{"formula": "the aqueous cleavage of the Si-N bond of Si(NH2)3-NH2 (a cluster model of silicon nitride) by HF", "case": "4 further explicit waters, etchant at 1 mol/L, associative path", "xc": "ωB97M-V/SMD//B3LYP-D4", "remark": "this method missed its lab check", "electronic energy of the reactant complex relative to the separated reactants [kJ/mol]": -70.8, "electronic energy of the first transition state relative to the separated reactants (Si-F forms) [kJ/mol]": -58.9, "electronic energy of the intermediate relative to the separated reactants (adduct) [kJ/mol]": -122.3, "electronic energy of the second transition state relative to the separated reactants (Si-N breaks) [kJ/mol]": -88.5, "electronic energy of the product complex relative to the separated reactants [kJ/mol]": -166.7}
{"formula": "layer of F adatoms on the Al-terminated (10-11) surface of Ni2Al3", "case": "lateral cell area: 1.21 nm²", "xc": "rev-vdW-DF2", "remark": "the surface itself rearranges; may be far too high, as forms that rebuild the surface were set aside", "work function (19.0 per nm²) [eV]": 5.33, "mean Bader charge per adsorbate (19.0 per nm²) [e]": -0.92, "work function (19.9 per nm²) [eV]": 5.20, "mean Bader charge per adsorbate (19.9 per nm²) [e]": -0.91}
{"formula": "gas-phase silylation Ni(tmeda)Cl2 + SiHCl3 → Ni(SiCl3)(tmeda)Cl + HCl", "case": "tmeda: tetramethylethylenediamine", "xc": "transition-state theory with Eckart tunneling on PW6B95-D3(BJ)//ωB97X-D3(BJ) (ωB97X-V for some structures)", "remark": "not checked against measurements", "log10 of the rate constant in cm³ molecule⁻¹ s⁻¹ (100 °C, high-pressure limit)": -31.9, "log10 of the rate constant in cm³ molecule⁻¹ s⁻¹ (200 °C, high-pressure limit)": -28.5, "log10 of the rate constant in cm³ molecule⁻¹ s⁻¹ (300 °C, high-pressure limit)": -26.2, "log10 of the rate constant in cm³ molecule⁻¹ s⁻¹ (400 °C, high-pressure limit)": -24.6}
{"formula": "monoclinic P21/c phase of ZrO2 with 1.56% uncompensated vacancies on the O sublattice", "case": "constrained to polar-phase (111) (ε_biaxial = +2%), own most stable orientation, Zr32O63 per cell", "xc": "HSE06 on r²SCAN+rVV10 geometries", "remark": "not checked against measurements", "energy relative to the polar Pca21 film [meV per formula unit]": -13.8}
{"formula": "SiH2Cl2 adsorbed on Si-terminated CoSi2(111) precovered with 1.3 iPr-amd per nm²", "case": "1.49 nm² cell, iPr-amd: N,N'-diisopropylacetamidinate", "xc": "rev-vdW-DF2", "remark": "this method missed its lab check on clean surfaces; the clean surface's cell may differ in width", "change in adsorption energy from the clean surface (positive if weaker) [eV]": -0.01}
{"formula": "additional S atom in a-W2N", "case": "in one cell, at the highest saddle of the easiest endless path, with nearby atoms W 2.29, W 2.35, W 2.38, W 2.40, W 2.40, N 2.48, N 2.59 Å away", "xc": "DFT (r2SCAN)", "remark": "a learned potential made the glass; no mode is imaginary here, as the unstable one also moves the host", "vibrational frequency of S in the fixed host (lowest of three modes) [cm⁻¹]": 290, "vibrational frequency of S in the fixed host (middle of three modes) [cm⁻¹]": 387, "vibrational frequency of S in the fixed host (highest of three modes) [cm⁻¹]": 482}
{"formula": "H_i in a-In-Nb-O (In:Nb = 5:1)", "case": "mean across sites", "xc": "DFT (r2SCAN)", "remark": "a learned potential made the glass; not checked against measurements; in r2SCAN it would probably ionise first at some sites", "lowest single-hop barrier (charge -1, H moves among the metals) [eV]": 0.91}
{"formula": "θ-TaN(0001), with a full layer of NH in the places of the next N", "case": "surface N atom (bonded to H and 3 Ta, and to Hf of the adsorbate; 0.1 Å above the adsorbate-free surface's top heavy atom; one of 2 alike) beside the adsorbed product of the step N-H* + Hf(NMe2)4 → N-Hf(NMe2)3* + HNMe2, coverage = 1.12/nm2", "xc": "r²SCAN ΔSCF on r²SCAN+rVV10 geometries", "remark": "its lab check passed, but had no case like this; an idealized termination; the program warned about the relaxation's electronic state; the slab is probably too thin, so it may be 0.4 eV off; the product may have lower forms", "core-level N 1s binding energy (from the Fermi level, calibrated to one measured line) [eV]": 396.77, "core-level N 1s binding-energy shift (relative to the substrate's own line) [eV]": -1.13, "initial-state part of the N 1s shift (relative to the substrate's own line) [eV]": -1.38, "final-state (screening) part of the N 1s shift (relative to the substrate's own line) [eV]": 0.25}
{"formula": "monoclinic HfO2(-111) hydroxylated to 2.3 terminal OH/nm² and 2.3 bridging OH/nm²", "case": "reaction O-H* + ZrI4 → O-ZrI3* + HI (first ligand exchange), lateral cell size 1.31 nm²", "xc": "HSE06-D3(BJ)//r²SCAN+rVV10", "remark": "r2SCAN+rVV10 missed its lab check on barriers; other bonds change too", "activation barrier (from the start of the path) [eV]": 1.16, "transition-state energy (relative to the separated reactants) [eV]": -2.41, "reverse barrier (from an intermediate) [eV]": 1.53, "overall barrier (largest rise from any state to a later one, desorption included) [eV]": 1.65}
{"formula": "reaction MoH2Cp2* + H* → MoH2(Cp)* + CpH* on Mo(321) precovered with 10.8 H per nm²", "case": "lateral cell area: 1.67 nm²", "xc": "harmonic transition-state theory on r²SCAN+rVV10//rev-vdW-DF2", "remark": "the same calculation in rev-vdW-DF2 missed its lab check on clean surfaces' barriers; an adsorbate's ring lies on the surface, and has nearly left its metal; a lower path, on which other bonds change too, may exist; only an estimate, as no saddle converged; may be too fast, as any rise to the separated fragments isn't counted", "log10 of the forward rate constant in s⁻¹ (200 °C, per site at unit coverages)": -10.3, "log10 of the forward rate constant in s⁻¹ (300 °C, per site at unit coverages)": -6.1, "log10 of the forward rate constant in s⁻¹ (400 °C, per site at unit coverages)": -3.2}
{"formula": "hafnium zirconate (HfZrO4)", "sg": "Pc, monoclinic", "case": "pair made of a strontium dopant on a hafnium site and a titanium dopant on a hafnium site, polar orthorhombic phase, Hf and Zr in alternate (001) planes, charge -1, spin 1/2, about C1 symmetry, nucleus: Sr with 8 O at 2.33 to 3.02 Å, part of the defect, 2.33 Å from the atom with the most spin", "xc": "hybrid DFT (HSE06)", "remark": "this charge is never the stable one; the isotropic part lacks core polarization", "principal ⁸⁷Sr hyperfine value (smallest in size) [MHz]": -12.6, "principal ⁸⁷Sr hyperfine value (middle in size) [MHz]": -12.7, "principal ⁸⁷Sr hyperfine value (largest in size) [MHz]": -32.9}
{"formula": "reaction Ru(C6H6)(chd)* + O* → Ru(cyclo[CH2CHCHCHCHCH])(C6H6)* + OH* on Ru(0001)", "case": "chd: 1,3-cyclohexadiene", "xc": "harmonic transition-state theory on optB88-vdW//rev-vdW-DF2", "remark": "the same calculation in rev-vdW-DF2 missed its lab check on barriers; an adsorbate's ring lies on the surface, and has nearly left its metal", "log10 of the backward rate constant in s⁻¹ (300 °C, per site at unit coverages)": -17.4}
{"formula": "monoclinic P21/c HfO2 co-doped with Y (3.12%) and V (3.12%) on the cation sublattice", "case": "unstressed, disorder represented by a single Hf30YVO64 quasirandom cell", "xc": "DFT (PBEsol)", "remark": "not checked against measurements", "shortest edge of the pseudocubic cell [Å]": 5.095, "middle edge of the pseudocubic cell [Å]": 5.175, "longest edge of the pseudocubic cell [Å]": 5.271}
{"formula": "isolated Au adatom on strained Al(111) (in-plane ε_xx = ε_yy = −3%)", "xc": "transition-state theory on r²SCAN+rVV10", "remark": "not checked against measurements; only a scale, as the barrier is under 3 kT", "rate per path of hopping in the easiest direction (250 °C) [s⁻¹]": 8.2e+10, "rate per path of hopping in the easiest direction (400 °C) [s⁻¹]": 1.5e+11}
{"formula": "elementary step CH2N* + * → HCN* + H* on Pt(111)", "xc": "harmonic transition-state theory on optB88-vdW//rev-vdW-DF2", "remark": "the same calculation in rev-vdW-DF2 missed its lab check on barriers", "log10 of the forward rate constant in s⁻¹ (200 °C)": 2.0, "log10 of the forward rate constant in s⁻¹ (300 °C)": 4.0, "log10 of the forward rate constant in s⁻¹ (400 °C)": 5.5, "log10 of the backward rate constant in s⁻¹ (300 °C, per site at unit coverages)": 3.1}
{"formula": "Ga-Zn-O in the amorphous phase (Ga:Zn at. ratio 5:1)", "case": "O atom (neighbours Ga at 1.80 Å (which has 4 O), Ga at 1.86 Å (6 O), Ga at 2.33 Å (5 O); 3.69 Å from the defect) at an O vacancy (charge 0; the missing O was bonded to 3 Ga; nearest metals Ga at 1.3 Å, Ga at 1.4 Å, Ga at 3.0 Å, Ga at 3.2 Å and Ga at 3.5 Å)", "xc": "LAK with a full core hole on r²SCAN geometries", "remark": "such values missed their lab check; a learned potential made the glass; includes a lasting rearrangement of the glass", "shift of the onset of the O K-edge absorption (relative to the same atom without the defect) [eV]": -0.39, "shift of the centroid of the O K-edge absorption (relative to the same atom without the defect) [eV]": -0.02}
{"formula": "GaSb", "sg": "F-43m", "case": "in biaxial tension in (110), equal strains in the plane, free along its normal", "xc": "DFT (r2SCAN)", "mean in-plane true stress (at 0.8% biaxial strain) [GPa]": 0.92, "mean in-plane true stress (at 2% biaxial strain) [GPa]": 2.20, "mean in-plane true stress (at 4% biaxial strain) [GPa]": 4.13, "mean in-plane true stress (at 6% biaxial strain) [GPa]": 5.69, "mean in-plane true stress (at 8% biaxial strain) [GPa]": 6.94, "mean in-plane true stress (at 10% biaxial strain) [GPa]": 7.88}
{"formula": "Ru2Al3", "sg": "I4/mmm", "case": "Au migration by the vacancy mechanism, on Ru's site, paired with a vacancy of Ru", "xc": "PBEsol on r²SCAN geometries", "remark": "not checked against measurements; an upper bound; activation energies built on it missed their lab check", "migration barrier (within the (001) plane) [eV]": 3.42, "upper bound on the migration barrier (in all three dimensions) [eV]": 6.78, "top of the highest hop in which the guest moves (above the lowest guest-vacancy pair) [eV]": 2.53}
{"formula": "thermal ALD of CuAl2 on Al/Cu-terminated θ-CuAl2(101) from Cu(hfac)2, then Al(CH3)2Cl, then H2", "case": "doses: 10 Pa for 2 s then 100 Pa for 10 s then 100 Pa for 10 s, with 5 s purges, hfac: hexafluoroacetylacetonate", "xc": "a mean-field microkinetic model on rev-vdW-DF2 (worse than guessing on published processes)", "remark": "this model missed its lab check; the precursor already loosens a ligand as it lands; the model has no sink for the precursor's carbon, so any that stays limits growth; some by-products' volatility is assumed; saturation is unsure, as dense layers rebuild the surface; no growth of CuAl2, with solid Al2O3 favoured; that may be false, as this functional puts deposition too far uphill", "net Al growth per cycle (400 °C) [atoms/nm²]": 0.00, "net Cu growth per cycle (400 °C) [atoms/nm²]": 0.00}
{"formula": "carborundum (SiC)", "sg": "P63mc, hexagonal", "case": "Ge substituting for Si at the C-core basal-plane 30° Shockley partial, 4H polytype, Burgers vector 1/3⟨1-100⟩, line along ⟨11-20⟩, glide plane (0001), core structure: glide set, with its core atoms paired along the line, one defect per 12.3 Å of line", "xc": "DFT (r2SCAN)", "remark": "this method missed its lab check in Si", "binding energy to the dislocation (positive if they attract, Fermi level 0.44 eV above the valence band) [eV]": 0.26, "binding energy to the dislocation (positive if they attract, Fermi level 1.85 eV above the valence band) [eV]": 0.37}
{"formula": "clean W(110) surface", "case": "Ru atom (bonded to 7 C, and to 3 W of the surface) of intact adsorbed (2,4-dimethylpentadienyl)(ethylcyclopentadienyl)ruthenium, coverage = 0.88/nm2", "xc": "r²SCAN on r²SCAN+rVV10 geometries", "remark": "partly dissociated, with a bond stretched by over 18%", "Bader charge of Ru (ground state) [e]": 0.01, "Bader charge of Ru (with the core hole, counting its charge) [e]": -0.21}
{"formula": "interstitial oxygen near the interface between amorphous Al2O3 and the underlying amorphous InGa3Zn2O8", "case": "2.4 Å deep in the a-Al2O3 layer measured from interface 1, with bonds to 3 Al and 1 O when charged 0, and to 4 Al when charged -2", "xc": "hybrid DFT (HSE06)", "remark": "one site in one model", "net spin moment (charge state 0) [μB]": 0.00, "length of the O atom's shortest bond, to O (charge state 0) [Å]": 1.416, "intrinsic atomic orbital (IAO) charge of the O atom (charge state 0) [e]": -0.42}
{"formula": "Ca and Zr co-doped wurtzite AlN (8.33% and 8.33% of cation sites, respectively)", "case": "ε = 0% (biaxial), (0001) film, Al40Ca4Zr4N48 SQS supercell, collective wurtzite-to-wurtzite inversion via the layered-hexagonal geometry", "xc": "r²SCAN+rVV10", "mean travel of the anions relative to the cations [Å]": 1.142, "effective charge of an anion over its travel [e]": -3.00}
{"formula": "amorphous 3:2:1 indium-gallium-zinc oxide", "case": "Ga atom (neighbours O at 1.87, 1.90, 1.93, 1.97 and 1.98 Å; nearest metal In at 2.98 Å; 2.38 Å from the defect) at interstitial H (charge +1; as a hydroxyl; nearest metals Ga at 2.4 Å, In at 2.6 Å, Ga at 2.7 Å, Ga at 3.1 Å and Ga at 3.2 Å)", "xc": "HSE06 ΔSCF on r²SCAN geometries", "remark": "not checked against measurements; a learned potential made the glass; includes a lasting rearrangement of the glass; without the cell's charged background, about 0.2 eV higher per unit of positive charge", "core-level Ga 2p binding-energy shift (relative to its element's mean in the defect-free film) [eV]": -0.11}
{"formula": "intermediate of acidic H3O⁺ hydrolysis breaking the In–As bond of the InAs model cluster In(OH)2(H2O)-AsH2 in water", "case": "3 further explicit waters, etchant at 1 mol/L, hydrolysis; at this point: with the bond whole and no new group other than water on the metal", "xc": "ωB97M-V/SMD//B3LYP-D4", "In-As Wiberg bond order (bond to the leaving group)": 0.53, "intrinsic atomic orbital charge on the leaving As [e]": 0.30}
{"formula": "ruthenium monosilicide (RuSi)", "sg": "Pm-3m, cubic", "case": "hafnium dopant on a silicon site", "xc": "optB86b-vdW on r²SCAN geometries", "remark": "not checked against measurements", "solution energy (against bulk Hf and bulk Si) [eV]": -0.15}
{"formula": "isolated Os adatom on the bare InP(110) surface", "xc": "r²SCAN+rVV10", "remark": "this method missed its lab check on barriers; a lower site may have been missed; the adatom is metastable, as it's lower once it enters or rearranges the surface; it may sink or react before it hops; assumes that the spin changes freely along the path", "hopping diffusion barrier in the easiest direction [eV]": 1.185}
{"formula": "amorphous 2:1:3 indium-gallium-zinc oxide", "case": "O atom (neighbours Zn at 1.83 Å (which has 4 O), Zn at 1.87 Å (4 O), In at 2.08 Å (5 O)), pristine, quenched model 7", "xc": "DFT (r2SCAN)", "remark": "not checked against measurements; a learned potential made the glass", "initial-state O 1s binding-energy shift (relative to its element's mean in the defect-free film) [eV]": -0.74}
{"formula": "O vacancy near the interface of HfO2/SiO2 on Si(001) (model 2)", "case": "0.6 Å into the amorphous SiO2 from interface 3, the second interface of SiO2 with HfO2, at a site bonded to 1 Hf + 1 Si, Fermi level at the VBM of Si, against O2 molecules", "xc": "HISS", "remark": "one site in one model; not checked against measurements", "formation energy (charge +1) [eV]": 5.94, "formation energy (charge 0) [eV]": 6.12}
{"formula": "H-covered Ge(111)", "case": "neutral Se atom on Ge's site, 1.25 nm² cell", "xc": "rev-vdW-DF2//r²SCAN+rVV10", "remark": "r2SCAN+rVV10 missed its lab check", "segregation energy from the eighth atomic layer to the top atomic layer (negative if favourable) [eV]": -0.52, "segregation energy from the eighth atomic layer to the fourth atomic layer (negative if favourable) [eV]": 0.02, "segregation energy from the eighth atomic layer to the top atomic layer, with that site's H gone to the gas as ½ H2 (negative if favourable) [eV]": -1.22}
{"formula": "gaseous SiH2(CF3)", "case": "name: dihydrido(trifluoromethyl)silicon", "xc": "binary-encounter-Bethe (BEB) theory on Hartree-Fock orbitals with an ωB97M-V threshold", "remark": "this method missed its lab check", "peak total electron-impact ionization cross section [Å²]": 7.68}
{"formula": "neutral Si–O bond hydrolysis in SiF3–OSiH3 (SiO2 cluster model) in water", "case": "1 extra explicit H2O, pure water, associative mechanism", "xc": "B3LYP-D4/C-PCM", "remark": "this method missed its lab check", "Gibbs energy rise at 25 °C (between the two points that set ωB97M-V's barrier) [kJ/mol]": 52.7}